Relaxed structures from a DFT study of In on Si's site at the threading edge (a-type) dislocation in SiC (P63mc)

They can include metastable forms and reference structures, such as a clean host or a free molecule. Learned potentials proposed many of the starting structures, and made any amorphous part.

The defect in the perfect supercell (C240InSi239, net moment 1 μB), relaxed in r2SCAN:
480
Lattice="15.3883 -15.992 0 15.3883 15.992 0 0 0 10.0766" pbc="T T T"
Si 13.842 -13.292 0.005
Si 12.308 -10.641 0.003
Si 18.483 -10.636 0
Si 10.771 -7.989 -0.001
In 0.021 -0.005 0.018
Si 6.179 0.001 0
Si 24.598 -0.007 0.002
Si 27.657 -0.006 0.003
Si 23.079 2.664 -0.001
Si 26.154 2.667 0.002
Si 24.62 5.333 0
Si 16.928 7.99 -0.001
Si 20.009 7.99 -0.001
Si 12.295 10.635 0
Si 15.384 10.648 -0.001
Si 18.477 10.645 0.002
C 13.853 -13.325 1.894
C 16.93 -13.323 1.889
C 12.31 -10.656 1.888
C 15.39 -10.657 1.885
C 18.471 -10.652 1.888
C 7.695 -7.996 1.887
C 10.772 -7.994 1.887
C 13.85 -7.993 1.887
C 16.928 -7.992 1.887
C 20.006 -7.991 1.887
C 6.156 -5.332 1.887
C 9.234 -5.33 1.887
C 12.311 -5.329 1.887
C 15.388 -5.328 1.887
C 18.465 -5.328 1.887
C 21.542 -5.329 1.887
C 24.618 -5.334 1.886
C 4.618 -2.666 1.885
C 7.696 -2.666 1.887
C 10.773 -2.665 1.887
C 13.85 -2.665 1.887
C 16.926 -2.664 1.887
C 20.003 -2.665 1.887
C 23.079 -2.666 1.886
C 26.155 -2.67 1.884
C 3.078 0.002 1.89
C 6.163 0 1.888
C 9.237 -0.001 1.887
C 12.312 0 1.887
C 15.388 0 1.887
C 18.464 0 1.887
C 21.54 -0.001 1.887
C 24.614 -0.002 1.888
C 27.697 -0.004 1.892
C 4.621 2.668 1.888
C 7.697 2.665 1.887
C 10.774 2.664 1.887
C 13.85 2.664 1.887
C 16.927 2.665 1.887
C 20.004 2.665 1.887
C 23.081 2.665 1.887
C 26.16 2.665 1.888
C 6.157 5.333 1.887
C 9.233 5.329 1.887
C 12.31 5.328 1.887
C 15.389 5.329 1.887
C 18.466 5.329 1.887
C 21.544 5.329 1.887
C 24.622 5.331 1.888
C 7.693 7.996 1.887
C 10.769 7.991 1.887
C 13.848 7.992 1.887
C 16.928 7.993 1.887
C 20.006 7.993 1.888
C 12.304 10.652 1.887
C 15.387 10.657 1.888
C 18.469 10.656 1.888
C 13.846 13.323 1.889
C 16.926 13.328 1.891
C 15.383 -15.99 2.128
Si 13.852 -11.544 2.518
Si 16.932 -11.544 2.516
Si 9.234 -8.884 2.519
Si 12.311 -8.88 2.52
Si 15.39 -8.88 2.518
Si 18.468 -8.878 2.519
Si 21.543 -8.883 2.518
Si 7.695 -6.219 2.518
Si 10.772 -6.217 2.519
Si 13.85 -6.216 2.518
Si 16.927 -6.216 2.518
Si 20.004 -6.216 2.518
Si 23.08 -6.22 2.518
Si 6.156 -3.554 2.518
Si 9.234 -3.553 2.518
Si 12.311 -3.553 2.518
Si 15.388 -3.552 2.518
Si 18.465 -3.552 2.518
Si 21.541 -3.554 2.518
Si 24.617 -3.557 2.517
Si 4.62 -0.887 2.516
Si 7.699 -0.889 2.52
Si 10.774 -0.888 2.518
Si 13.85 -0.888 2.518
Si 16.926 -0.888 2.518
Si 20.002 -0.889 2.518
Si 23.077 -0.891 2.519
Si 26.154 -0.893 2.517
Si 3.081 1.78 2.52
Si 6.158 1.778 2.519
Si 9.235 1.776 2.518
Si 12.312 1.776 2.518
Si 15.388 1.777 2.518
Si 18.465 1.777 2.518
Si 21.542 1.776 2.518
Si 24.62 1.775 2.518
Si 27.7 1.775 2.52
Si 4.619 4.445 2.518
Si 7.695 4.442 2.518
Si 10.772 4.441 2.518
Si 13.849 4.441 2.518
Si 16.927 4.441 2.518
Si 20.005 4.441 2.518
Si 23.083 4.441 2.518
Si 26.161 4.443 2.519
Si 9.231 7.105 2.518
Si 12.309 7.105 2.518
Si 15.388 7.106 2.518
Si 18.466 7.106 2.518
Si 21.545 7.106 2.519
Si 10.767 9.767 2.519
Si 13.847 9.769 2.518
Si 16.927 9.77 2.518
Si 20.007 9.77 2.52
Si 12.306 12.431 2.515
Si 15.386 12.436 2.519
Si 18.467 12.436 2.517
Si 15.396 -14.206 2.568
Si 1.548 -0.89 2.566
Si 29.231 -0.897 2.566
C 13.849 -11.539 4.41
C 16.931 -11.538 4.408
C 9.234 -8.884 4.413
C 12.31 -8.88 4.413
C 15.389 -8.879 4.412
C 18.467 -8.877 4.413
C 21.542 -8.884 4.413
C 7.695 -6.22 4.413
C 10.772 -6.217 4.413
C 13.85 -6.216 4.412
C 16.927 -6.215 4.412
C 20.004 -6.216 4.412
C 23.079 -6.221 4.412
C 6.158 -3.555 4.412
C 9.235 -3.554 4.413
C 12.311 -3.553 4.412
C 15.388 -3.552 4.412
C 18.464 -3.552 4.412
C 21.54 -3.554 4.412
C 24.615 -3.558 4.411
C 4.626 -0.891 4.409
C 7.699 -0.89 4.413
C 10.774 -0.889 4.413
C 13.85 -0.888 4.412
C 16.926 -0.888 4.412
C 20.002 -0.888 4.412
C 23.076 -0.89 4.412
C 26.149 -0.894 4.408
C 3.079 1.778 4.415
C 6.157 1.777 4.414
C 9.235 1.776 4.413
C 12.312 1.776 4.413
C 15.389 1.777 4.413
C 18.466 1.777 4.412
C 21.543 1.776 4.413
C 24.621 1.776 4.413
C 27.701 1.775 4.415
C 4.618 4.444 4.413
C 7.694 4.441 4.413
C 10.772 4.441 4.413
C 13.849 4.441 4.413
C 16.927 4.441 4.413
C 20.005 4.442 4.413
C 23.083 4.441 4.413
C 26.161 4.443 4.413
C 9.23 7.105 4.412
C 12.309 7.105 4.413
C 15.388 7.106 4.413
C 18.466 7.106 4.413
C 21.545 7.106 4.413
C 10.766 9.767 4.412
C 13.847 9.77 4.413
C 16.927 9.771 4.413
C 20.008 9.769 4.413
C 12.3 12.428 4.407
C 15.387 12.437 4.415
C 18.472 12.432 4.409
C 15.391 -14.19 4.453
C 1.559 -0.9 4.452
C 29.216 -0.903 4.452
Si 13.849 -13.313 5.039
Si 16.933 -13.31 5.042
Si 12.31 -10.657 5.035
Si 15.391 -10.655 5.035
Si 18.469 -10.654 5.036
Si 7.695 -7.996 5.037
Si 10.771 -7.993 5.037
Si 13.85 -7.992 5.036
Si 16.928 -7.992 5.036
Si 20.006 -7.992 5.036
Si 6.156 -5.332 5.037
Si 9.233 -5.33 5.037
Si 12.311 -5.329 5.037
Si 15.388 -5.328 5.036
Si 18.465 -5.328 5.036
Si 21.542 -5.33 5.036
Si 24.617 -5.334 5.036
Si 4.619 -2.667 5.036
Si 7.696 -2.665 5.037
Si 10.773 -2.665 5.037
Si 13.85 -2.664 5.036
Si 16.926 -2.664 5.036
Si 20.003 -2.665 5.036
Si 23.078 -2.667 5.036
Si 26.154 -2.671 5.033
Si -0.001 0 5.046
Si 3.091 -0.002 5.042
Si 6.16 0 5.036
Si 9.236 0 5.037
Si 12.312 0 5.037
Si 15.388 0 5.036
Si 18.464 0 5.036
Si 21.54 -0.001 5.036
Si 24.615 -0.003 5.034
Si 27.684 -0.008 5.038
Si 4.617 2.666 5.039
Si 7.695 2.665 5.037
Si 10.773 2.665 5.037
Si 13.85 2.665 5.037
Si 16.927 2.665 5.036
Si 20.004 2.665 5.036
Si 23.082 2.664 5.036
Si 26.161 2.664 5.036
Si 6.156 5.331 5.037
Si 9.232 5.329 5.037
Si 12.31 5.329 5.037
Si 15.388 5.329 5.036
Si 18.466 5.33 5.037
Si 21.544 5.329 5.037
Si 24.622 5.331 5.036
Si 7.692 7.995 5.036
Si 10.768 7.992 5.036
Si 13.848 7.994 5.037
Si 16.927 7.994 5.037
Si 20.006 7.993 5.037
Si 12.304 10.655 5.034
Si 15.386 10.66 5.037
Si 18.468 10.657 5.036
Si 13.835 13.314 5.04
Si 16.934 13.317 5.041
C 13.844 -13.306 6.916
C 16.937 -13.303 6.915
C 12.309 -10.655 6.924
C 15.39 -10.654 6.924
C 18.471 -10.651 6.923
C 7.694 -7.996 6.925
C 10.771 -7.993 6.925
C 13.85 -7.992 6.925
C 16.928 -7.991 6.925
C 20.006 -7.99 6.924
C 6.157 -5.332 6.925
C 9.233 -5.33 6.925
C 12.311 -5.329 6.925
C 15.388 -5.328 6.925
C 18.465 -5.328 6.925
C 21.542 -5.329 6.924
C 24.617 -5.334 6.924
C 4.619 -2.667 6.925
C 7.696 -2.666 6.925
C 10.773 -2.665 6.925
C 13.85 -2.665 6.925
C 16.926 -2.664 6.925
C 20.002 -2.665 6.925
C 23.078 -2.667 6.924
C 26.152 -2.671 6.923
C 3.099 -0.002 6.917
C 6.164 0 6.924
C 9.238 -0.001 6.925
C 12.313 -0.001 6.925
C 15.388 0 6.925
C 18.464 0 6.925
C 21.539 -0.001 6.924
C 24.612 -0.002 6.923
C 27.675 -0.007 6.913
C 4.621 2.669 6.929
C 7.697 2.665 6.926
C 10.774 2.664 6.925
C 13.85 2.664 6.925
C 16.927 2.665 6.925
C 20.004 2.665 6.925
C 23.081 2.665 6.925
C 26.158 2.666 6.927
C 6.157 5.333 6.926
C 9.233 5.329 6.925
C 12.31 5.328 6.925
C 15.388 5.328 6.925
C 18.466 5.329 6.925
C 21.544 5.33 6.925
C 24.621 5.332 6.926
C 7.693 7.996 6.925
C 10.768 7.99 6.924
C 13.848 7.992 6.925
C 16.927 7.993 6.926
C 20.007 7.993 6.925
C 12.303 10.651 6.923
C 15.386 10.656 6.928
C 18.469 10.655 6.924
C 13.831 13.306 6.913
C 16.938 13.311 6.917
C 0.004 -0.001 6.952
Si 27.692 -1.784 7.55
Si 1.574 0.915 7.543
Si 29.2 0.905 7.528
Si 15.377 14.171 7.537
Si 12.305 -12.431 7.557
Si 15.392 -12.433 7.553
Si 18.475 -12.424 7.562
Si 10.77 -9.769 7.556
Si 13.85 -9.769 7.556
Si 16.931 -9.767 7.556
Si 20.009 -9.765 7.556
Si 9.232 -7.106 7.556
Si 12.311 -7.105 7.556
Si 15.389 -7.104 7.556
Si 18.467 -7.104 7.556
Si 21.544 -7.105 7.556
Si 4.616 -4.444 7.556
Si 7.694 -4.442 7.556
Si 10.772 -4.441 7.556
Si 13.85 -4.441 7.556
Si 16.927 -4.44 7.556
Si 20.004 -4.441 7.556
Si 23.08 -4.443 7.556
Si 26.155 -4.448 7.555
Si 3.077 -1.775 7.555
Si 6.157 -1.776 7.556
Si 9.235 -1.777 7.556
Si 12.312 -1.777 7.556
Si 15.388 -1.776 7.556
Si 18.464 -1.776 7.556
Si 21.54 -1.777 7.556
Si 24.616 -1.78 7.554
Si 4.628 0.891 7.562
Si 7.7 0.889 7.557
Si 10.775 0.888 7.556
Si 13.85 0.888 7.556
Si 16.926 0.888 7.556
Si 20.002 0.888 7.556
Si 23.076 0.888 7.555
Si 26.147 0.887 7.557
Si 6.16 3.556 7.558
Si 9.235 3.553 7.557
Si 12.312 3.552 7.556
Si 15.388 3.552 7.556
Si 18.465 3.553 7.556
Si 21.542 3.553 7.556
Si 24.619 3.554 7.556
Si 7.696 6.219 7.556
Si 10.771 6.215 7.556
Si 13.849 6.216 7.556
Si 16.927 6.216 7.556
Si 20.005 6.217 7.556
Si 23.082 6.219 7.556
Si 9.231 8.882 7.556
Si 12.306 8.876 7.556
Si 15.387 8.879 7.557
Si 18.467 8.879 7.556
Si 21.544 8.883 7.556
Si 13.839 11.535 7.56
Si 16.928 11.54 7.56
C 15.396 -12.433 9.449
C 26.154 -4.45 9.45
C 24.614 -1.78 9.45
C 27.693 -1.785 9.446
C 23.068 0.889 9.45
C 1.733 1.011 9.373
C 29.024 1.005 9.366
C 12.302 8.865 9.45
C 15.373 13.983 9.369
C 12.291 -12.41 9.452
C 18.497 -12.391 9.455
C 10.767 -9.765 9.45
C 13.851 -9.767 9.451
C 16.932 -9.764 9.451
C 20.017 -9.755 9.45
C 9.232 -7.105 9.451
C 12.311 -7.105 9.451
C 15.389 -7.103 9.451
C 18.468 -7.103 9.451
C 21.547 -7.101 9.45
C 4.619 -4.445 9.451
C 7.696 -4.443 9.451
C 10.773 -4.442 9.451
C 13.85 -4.441 9.451
C 16.927 -4.44 9.451
C 20.004 -4.44 9.45
C 23.08 -4.442 9.45
C 3.077 -1.774 9.45
C 6.16 -1.777 9.451
C 9.236 -1.777 9.451
C 12.312 -1.777 9.451
C 15.388 -1.776 9.451
C 18.464 -1.776 9.451
C 21.54 -1.777 9.45
C 4.663 0.893 9.455
C 7.712 0.889 9.451
C 10.778 0.888 9.451
C 13.851 0.888 9.451
C 16.926 0.888 9.451
C 20 0.888 9.45
C 26.118 0.89 9.452
C 6.167 3.56 9.452
C 9.238 3.553 9.451
C 12.313 3.551 9.451
C 15.389 3.552 9.451
C 18.466 3.552 9.451
C 21.542 3.553 9.451
C 24.616 3.556 9.451
C 7.698 6.221 9.451
C 10.771 6.212 9.451
C 13.85 6.213 9.451
C 16.928 6.214 9.451
C 20.006 6.215 9.451
C 23.082 6.22 9.451
C 9.232 8.882 9.45
C 15.388 8.873 9.451
C 18.471 8.872 9.451
C 21.545 8.883 9.451
C 13.823 11.502 9.454
C 16.941 11.514 9.453
Si 16.971 -13.293 10.069
Si 15.394 -10.655 10.074
Si 7.695 -7.995 10.075
Si 13.852 -7.991 10.075
Si 16.929 -7.99 10.074
Si 20.01 -7.986 10.075
Si 6.157 -5.331 10.075
Si 9.234 -5.329 10.075
Si 12.311 -5.328 10.075
Si 15.389 -5.327 10.075
Si 18.465 -5.328 10.075
Si 21.543 -5.328 10.075
Si 24.616 -5.334 10.074
Si 4.618 -2.664 10.073
Si 7.697 -2.666 10.075
Si 10.773 -2.665 10.075
Si 13.85 -2.664 10.075
Si 16.926 -2.664 10.075
Si 20.002 -2.665 10.075
Si 23.078 -2.668 10.074
Si 26.153 -2.673 10.073
Si 3.119 0.017 10.07
Si 9.242 0 10.075
Si 12.314 0 10.075
Si 15.388 0 10.075
Si 18.463 0 10.075
Si 21.535 -0.002 10.075
Si 4.63 2.675 10.075
Si 7.701 2.666 10.075
Si 10.775 2.664 10.075
Si 13.851 2.664 10.075
Si 16.927 2.664 10.075
Si 20.003 2.664 10.075
Si 6.161 5.336 10.075
Si 9.234 5.328 10.075
Si 12.31 5.327 10.075
Si 15.388 5.327 10.075
Si 18.466 5.328 10.075
Si 21.544 5.329 10.075
Si 7.694 7.997 10.075
Si 10.766 7.986 10.075
Si 13.846 7.988 10.075
Si 13.834 13.276 10.071
Si 16.939 13.294 10.074

The defect in the perfect supercell (C240InSi239, charge +1), relaxed in r2SCAN with forces of up to 0.12 eV/Å left:
480
Lattice="15.3883 -15.992 0 15.3883 15.992 0 0 0 10.0766" pbc="T T T"
In 15.387 -15.979 0.014
Si 13.822 -13.299 0
Si 16.954 -13.299 0
Si 15.388 -10.66 -0.001
Si 12.3 -10.642 0.004
Si 18.476 -10.642 0.004
Si 7.695 -7.995 -0.001
Si 10.769 -7.989 0
Si 13.849 -7.993 0
Si 16.926 -7.993 0
Si 20.006 -7.989 0
Si 15.388 -5.329 -0.001
Si 18.463 -5.329 -0.001
Si 6.189 0.001 0
Si 24.587 0.001 0
Si 4.633 2.67 0
Si 23.072 2.666 -0.001
Si 26.143 2.67 0.001
Si 6.161 5.335 0
Si 9.235 5.331 -0.001
Si 21.541 5.331 -0.001
Si 24.615 5.335 0
Si 7.693 7.998 -0.001
Si 10.766 7.993 -0.001
Si 13.847 7.995 -0.001
Si 16.929 7.995 -0.001
Si 20.01 7.992 -0.001
Si 12.292 10.649 0.002
Si 18.484 10.649 0.001
Si 15.388 10.658 0.001
Si 13.827 13.302 -0.001
C 13.848 -13.328 1.893
C 16.928 -13.327 1.893
C 12.306 -10.657 1.889
C 15.388 -10.662 1.887
C 18.47 -10.657 1.889
C 7.694 -7.996 1.887
C 10.771 -7.995 1.888
C 13.849 -7.996 1.888
C 16.927 -7.996 1.888
C 20.005 -7.995 1.888
C 6.159 -5.332 1.886
C 9.235 -5.331 1.886
C 12.312 -5.332 1.887
C 15.388 -5.332 1.887
C 18.464 -5.332 1.887
C 21.541 -5.331 1.887
C 24.617 -5.332 1.886
C 4.623 -2.666 1.882
C 7.7 -2.667 1.886
C 10.776 -2.667 1.886
C 13.851 -2.666 1.887
C 16.925 -2.666 1.887
C 20 -2.666 1.887
C 23.076 -2.666 1.886
C 26.153 -2.666 1.883
C 3.085 0 1.888
C 6.169 -0.001 1.887
C 9.241 -0.001 1.887
C 12.315 -0.001 1.887
C 15.388 0 1.887
C 18.462 -0.001 1.887
C 21.535 -0.001 1.887
C 24.607 -0.001 1.887
C 27.691 0 1.888
C 4.623 2.666 1.888
C 7.7 2.665 1.887
C 10.776 2.665 1.886
C 13.851 2.666 1.886
C 16.925 2.666 1.887
C 20.001 2.665 1.887
C 23.076 2.665 1.887
C 26.153 2.666 1.889
C 6.158 5.332 1.888
C 9.235 5.33 1.887
C 12.312 5.331 1.886
C 15.388 5.331 1.886
C 18.465 5.331 1.887
C 21.541 5.33 1.887
C 24.618 5.331 1.888
C 7.694 7.996 1.887
C 10.77 7.995 1.886
C 13.849 7.996 1.886
C 16.928 7.996 1.886
C 20.006 7.995 1.887
C 12.305 10.658 1.886
C 15.388 10.662 1.886
C 18.471 10.658 1.886
C 13.846 13.329 1.889
C 16.93 13.329 1.889
C 0 0.001 2.125
Si 13.846 -11.547 2.52
Si 16.929 -11.546 2.52
Si 9.232 -8.884 2.519
Si 12.309 -8.881 2.521
Si 15.388 -8.883 2.52
Si 18.466 -8.881 2.521
Si 21.544 -8.884 2.519
Si 7.697 -6.219 2.518
Si 10.773 -6.218 2.519
Si 13.85 -6.218 2.519
Si 16.926 -6.218 2.519
Si 20.003 -6.218 2.519
Si 23.079 -6.219 2.518
Si 6.162 -3.554 2.516
Si 9.238 -3.554 2.518
Si 12.313 -3.554 2.518
Si 15.388 -3.554 2.519
Si 18.463 -3.554 2.519
Si 21.538 -3.554 2.518
Si 24.614 -3.554 2.517
Si 4.627 -0.888 2.515
Si 7.704 -0.89 2.519
Si 10.778 -0.889 2.518
Si 13.851 -0.889 2.518
Si 16.925 -0.889 2.518
Si 19.998 -0.889 2.519
Si 23.072 -0.889 2.52
Si 26.149 -0.887 2.515
Si 3.083 1.778 2.521
Si 6.162 1.776 2.518
Si 9.238 1.776 2.518
Si 12.313 1.777 2.518
Si 15.388 1.777 2.518
Si 18.463 1.777 2.518
Si 21.538 1.776 2.519
Si 24.614 1.776 2.519
Si 27.693 1.778 2.521
Si 4.62 4.443 2.52
Si 7.697 4.442 2.519
Si 10.774 4.442 2.518
Si 13.85 4.442 2.518
Si 16.926 4.442 2.518
Si 20.003 4.442 2.518
Si 23.079 4.442 2.519
Si 26.156 4.443 2.52
Si 9.232 7.107 2.518
Si 12.31 7.107 2.518
Si 15.388 7.108 2.518
Si 18.466 7.107 2.518
Si 21.544 7.107 2.519
Si 10.766 9.772 2.519
Si 13.848 9.774 2.517
Si 16.929 9.774 2.517
Si 20.01 9.771 2.519
Si 12.304 12.438 2.515
Si 15.388 12.442 2.517
Si 18.472 12.438 2.515
Si 15.388 -14.205 2.57
Si 1.551 -0.886 2.562
Si 29.225 -0.886 2.563
C 13.846 -11.542 4.411
C 16.93 -11.541 4.411
C 9.233 -8.885 4.413
C 12.309 -8.882 4.414
C 15.388 -8.883 4.413
C 18.467 -8.882 4.414
C 21.543 -8.885 4.413
C 7.697 -6.221 4.412
C 10.773 -6.22 4.413
C 13.85 -6.22 4.413
C 16.926 -6.22 4.413
C 20.003 -6.219 4.413
C 23.079 -6.221 4.412
C 6.163 -3.557 4.41
C 9.238 -3.556 4.412
C 12.313 -3.556 4.412
C 15.388 -3.556 4.412
C 18.463 -3.556 4.412
C 21.538 -3.555 4.412
C 24.613 -3.556 4.41
C 1.562 -0.898 4.448
C 4.631 -0.892 4.406
C 7.704 -0.891 4.412
C 10.777 -0.89 4.412
C 13.851 -0.89 4.412
C 16.925 -0.89 4.412
C 19.999 -0.89 4.412
C 23.072 -0.891 4.412
C 26.145 -0.892 4.406
C 29.215 -0.898 4.449
C 3.081 1.777 4.415
C 6.16 1.776 4.413
C 9.237 1.776 4.412
C 12.313 1.776 4.412
C 15.388 1.776 4.412
C 18.463 1.776 4.412
C 21.539 1.776 4.413
C 24.616 1.776 4.413
C 27.696 1.777 4.415
C 4.619 4.442 4.414
C 7.696 4.441 4.412
C 10.773 4.441 4.412
C 13.85 4.442 4.412
C 16.926 4.442 4.412
C 20.003 4.441 4.412
C 23.08 4.441 4.413
C 26.157 4.442 4.414
C 9.232 7.106 4.412
C 12.31 7.107 4.412
C 15.388 7.108 4.412
C 18.466 7.107 4.412
C 21.545 7.106 4.412
C 10.767 9.77 4.412
C 13.848 9.773 4.411
C 16.928 9.773 4.411
C 20.009 9.77 4.412
C 12.3 12.433 4.406
C 15.388 12.441 4.412
C 18.476 12.432 4.406
C 15.388 -14.19 4.454
Si 13.844 -13.317 5.044
Si 16.933 -13.317 5.044
Si 12.307 -10.66 5.038
Si 15.388 -10.661 5.039
Si 18.47 -10.66 5.038
Si 7.694 -7.998 5.037
Si 10.77 -7.996 5.038
Si 13.849 -7.997 5.038
Si 16.927 -7.997 5.039
Si 20.006 -7.996 5.038
Si 6.159 -5.333 5.035
Si 9.235 -5.332 5.036
Si 12.311 -5.332 5.037
Si 15.388 -5.332 5.038
Si 18.465 -5.332 5.037
Si 21.541 -5.332 5.037
Si 24.617 -5.333 5.036
Si 4.625 -2.669 5.032
Si 7.7 -2.667 5.035
Si 10.776 -2.667 5.036
Si 13.851 -2.667 5.037
Si 16.925 -2.667 5.037
Si 20 -2.667 5.037
Si 23.076 -2.667 5.036
Si 26.151 -2.668 5.033
Si 0 -0.002 5.045
Si 3.097 -0.007 5.039
Si 6.166 -0.003 5.034
Si 9.24 -0.002 5.036
Si 12.314 -0.002 5.036
Si 15.388 -0.001 5.037
Si 18.462 -0.002 5.037
Si 21.536 -0.002 5.037
Si 24.61 -0.003 5.035
Si 27.68 -0.007 5.04
Si 4.62 2.663 5.039
Si 7.699 2.664 5.037
Si 10.775 2.664 5.036
Si 13.851 2.664 5.036
Si 16.926 2.664 5.036
Si 20.001 2.664 5.037
Si 23.078 2.664 5.037
Si 26.156 2.663 5.039
Si 6.158 5.329 5.037
Si 9.235 5.329 5.036
Si 12.312 5.33 5.036
Si 15.388 5.33 5.035
Si 18.465 5.33 5.036
Si 21.542 5.329 5.037
Si 24.618 5.329 5.038
Si 7.694 7.995 5.037
Si 10.77 7.993 5.035
Si 13.849 7.996 5.035
Si 16.927 7.996 5.035
Si 20.006 7.993 5.036
Si 12.306 10.658 5.033
Si 15.388 10.663 5.034
Si 18.47 10.658 5.033
Si 13.837 13.317 5.035
Si 16.939 13.317 5.035
C 13.84 -13.309 6.92
C 16.936 -13.309 6.919
C 12.306 -10.657 6.926
C 15.388 -10.661 6.927
C 18.47 -10.656 6.926
C 7.694 -7.997 6.925
C 10.771 -7.994 6.925
C 13.849 -7.996 6.926
C 16.927 -7.996 6.926
C 20.005 -7.994 6.925
C 6.16 -5.333 6.924
C 9.236 -5.331 6.924
C 12.312 -5.332 6.925
C 15.388 -5.332 6.926
C 18.464 -5.332 6.925
C 21.54 -5.331 6.925
C 24.616 -5.332 6.924
C 4.626 -2.669 6.921
C 7.701 -2.667 6.923
C 10.776 -2.667 6.924
C 13.851 -2.667 6.925
C 16.925 -2.667 6.925
C 20 -2.667 6.925
C 23.075 -2.667 6.924
C 26.15 -2.668 6.922
C 3.105 -0.005 6.912
C 6.17 -0.002 6.922
C 9.242 -0.001 6.924
C 12.315 -0.001 6.924
C 15.388 -0.001 6.925
C 18.461 -0.001 6.925
C 21.534 -0.001 6.924
C 24.607 -0.002 6.923
C 27.671 -0.005 6.913
C 4.623 2.666 6.928
C 7.7 2.665 6.925
C 10.775 2.665 6.925
C 13.851 2.665 6.925
C 16.925 2.665 6.925
C 20.001 2.665 6.925
C 23.076 2.665 6.926
C 26.153 2.666 6.929
C 6.158 5.332 6.926
C 9.235 5.33 6.924
C 12.311 5.33 6.924
C 15.388 5.331 6.924
C 18.465 5.33 6.924
C 21.542 5.33 6.925
C 24.618 5.331 6.926
C 7.693 7.996 6.925
C 10.769 7.994 6.923
C 13.849 7.995 6.924
C 16.928 7.995 6.924
C 20.007 7.994 6.924
C 12.304 10.656 6.921
C 15.388 10.66 6.924
C 18.472 10.656 6.921
C 13.832 13.312 6.91
C 16.944 13.311 6.91
C 15.388 -15.989 6.951
Si 3.087 -1.78 7.549
Si 27.689 -1.78 7.549
Si 1.582 0.897 7.541
Si 29.193 0.898 7.542
Si 15.388 14.167 7.53
Si 12.3 -12.434 7.563
Si 15.388 -12.443 7.559
Si 18.476 -12.434 7.563
Si 10.766 -9.771 7.558
Si 13.847 -9.774 7.559
Si 16.929 -9.774 7.559
Si 20.01 -9.771 7.558
Si 9.232 -7.107 7.557
Si 12.31 -7.108 7.558
Si 15.388 -7.109 7.558
Si 18.466 -7.108 7.558
Si 21.544 -7.107 7.557
Si 4.622 -4.446 7.554
Si 7.698 -4.443 7.556
Si 10.774 -4.443 7.556
Si 13.85 -4.443 7.557
Si 16.926 -4.443 7.557
Si 20.002 -4.443 7.557
Si 23.078 -4.443 7.556
Si 26.154 -4.445 7.554
Si 6.165 -1.779 7.554
Si 9.239 -1.778 7.556
Si 12.314 -1.778 7.556
Si 15.388 -1.778 7.557
Si 18.462 -1.778 7.557
Si 21.537 -1.778 7.556
Si 24.611 -1.778 7.555
Si 4.636 0.886 7.56
Si 7.707 0.887 7.556
Si 10.779 0.887 7.556
Si 13.851 0.888 7.556
Si 16.925 0.888 7.556
Si 19.998 0.888 7.556
Si 23.07 0.887 7.556
Si 26.14 0.886 7.561
Si 6.163 3.554 7.558
Si 9.238 3.553 7.556
Si 12.313 3.553 7.556
Si 15.388 3.553 7.556
Si 18.463 3.553 7.556
Si 21.538 3.553 7.557
Si 24.613 3.554 7.558
Si 7.697 6.219 7.556
Si 10.773 6.217 7.556
Si 13.85 6.218 7.555
Si 16.926 6.217 7.555
Si 20.003 6.217 7.556
Si 23.079 6.218 7.557
Si 9.232 8.883 7.556
Si 12.308 8.879 7.554
Si 15.388 8.881 7.555
Si 18.468 8.879 7.554
Si 21.544 8.883 7.556
Si 13.843 11.539 7.555
Si 16.933 11.538 7.555
C 4.624 -4.445 9.448
C 7.699 -4.443 9.45
C 23.077 -4.443 9.45
C 26.152 -4.444 9.448
C 3.087 -1.775 9.444
C 6.168 -1.778 9.449
C 9.24 -1.777 9.45
C 24.608 -1.778 9.449
C 27.689 -1.775 9.444
C 7.719 0.89 9.449
C 10.782 0.889 9.45
C 23.057 0.89 9.45
C 1.746 0.994 9.373
C 29.03 0.994 9.373
C 9.24 3.555 9.45
C 12.314 3.555 9.45
C 15.388 3.555 9.45
C 10.773 6.218 9.45
C 13.85 6.219 9.449
C 16.927 6.219 9.45
C 20.004 6.217 9.45
C 9.231 8.884 9.45
C 12.305 8.875 9.448
C 15.388 8.88 9.449
C 18.471 8.875 9.448
C 21.545 8.884 9.45
C 13.831 11.516 9.448
C 16.946 11.515 9.448
C 15.388 13.978 9.363
C 12.284 -12.407 9.455
C 15.388 -12.441 9.453
C 18.492 -12.407 9.455
C 10.762 -9.763 9.451
C 13.847 -9.771 9.453
C 16.929 -9.77 9.453
C 20.014 -9.763 9.451
C 9.232 -7.105 9.451
C 12.31 -7.107 9.451
C 15.388 -7.107 9.452
C 18.466 -7.107 9.452
C 21.544 -7.105 9.451
C 10.774 -4.442 9.45
C 13.85 -4.442 9.451
C 16.926 -4.442 9.451
C 20.002 -4.442 9.451
C 12.314 -1.777 9.45
C 15.388 -1.777 9.451
C 18.462 -1.777 9.451
C 21.536 -1.777 9.45
C 4.675 0.89 9.453
C 13.852 0.89 9.45
C 16.924 0.89 9.45
C 19.994 0.889 9.45
C 26.101 0.89 9.454
C 6.169 3.559 9.451
C 18.462 3.555 9.45
C 21.536 3.555 9.451
C 24.608 3.559 9.452
C 7.698 6.221 9.451
C 23.078 6.221 9.451
Si 6.162 -5.331 10.074
Si 9.236 -5.329 10.075
Si 12.312 -5.329 10.075
Si 21.54 -5.328 10.075
Si 24.613 -5.33 10.075
Si 4.627 -2.664 10.072
Si 7.703 -2.666 10.074
Si 10.777 -2.665 10.075
Si 13.851 -2.665 10.075
Si 16.925 -2.665 10.075
Si 19.999 -2.665 10.075
Si 23.073 -2.666 10.075
Si 26.148 -2.663 10.072
Si 3.131 0.018 10.07
Si 9.248 0 10.075
Si 12.317 0.001 10.075
Si 15.388 0.001 10.075
Si 18.459 0.001 10.075
Si 21.528 0.001 10.075
Si 27.644 0.019 10.07
Si 7.705 2.666 10.075
Si 10.777 2.666 10.075
Si 13.851 2.666 10.075
Si 16.925 2.666 10.075
Si 19.999 2.666 10.075
Si 12.312 5.331 10.075
Si 15.388 5.331 10.075
Si 18.465 5.331 10.075
Si 16.949 13.301 10.075
